DFT results

## trigonal Ta2Mo [P-3m1]
BEEF-vdW results
lowest q = 0 optical phonon frequency ν_opt (minus sign if imaginary): 116.4 1/cm

## delafossite CuGaO2, +1.6% strain applied along the [0001] axis
DFT (PBEsol) results
lowest q = 0 optical phonon frequency ν_opt (minus sign if imaginary): 130.2 1/cm
⟨ε∞⟩: 6.003
mean long-wavelength refractive index: 2.450
refractive index difference ne − no: -0.279

## AuInO2 [R-3m]
WC results
lowest q = 0 optical phonon frequency ν_opt (minus sign if imaginary): 89.73 1/cm

## trigonal Ga2AlN3 [P3m1], P = 20 GPa
DFT (PBEsol) results
lowest q = 0 optical phonon frequency ν_opt (minus sign if imaginary): 115.4 1/cm
directionally averaged lattice thermal conductivity κL at 300 K: 183.8 W/m·K
κL perpendicular to c at 300 K: 204.1 W/m·K
κph ∥ c at 300 K: 143.1 W/m·K
κl,avg (300 K, no isotope scattering): 208.1 W/m·K

## trigonal In6PAs5 [P3m1]
PET-MAD-S 1.6+D3(BJ) (machine-learned potential) results
lowest q = 0 optical phonon frequency ν_opt (minus sign if imaginary): 28.21 1/cm
directionally averaged lattice thermal conductivity κL at 300 K: 21.01 W/m·K
κL perpendicular to c at 300 K: 21.32 W/m·K
κph ∥ c at 300 K: 20.38 W/m·K
κl,avg (300 K, no isotope scattering): 21.04 W/m·K

## rhombohedral KIrS2 [R3m], +1.5% strain applied along the [0001] axis
PBEsol+SOC results
lowest q = 0 optical phonon frequency ν_opt (minus sign if imaginary): 99.74 1/cm

## 2H-Si, shear strain of +1.5% between the [1-100] and [0001] directions
r2SCAN meta-GGA results
lowest q = 0 optical phonon frequency ν_opt (minus sign if imaginary): 108.9 1/cm

## monoclinic K2CaCl4 [C2/m], biaxially strained by +2% in the (010) plane, cell otherwise fixed
r2SCAN meta-GGA results
lowest q = 0 optical phonon frequency ν_opt (minus sign if imaginary): 71.02 1/cm
⟨ε∞⟩: 2.417
mean long-wavelength refractive index: 1.555